Calculated properties

hexagonal Bi2Pd2Ba3S (P63/mmc, no. 194) was studied in PBEsol, where its ωp,mid/ωp,min equals 13.6.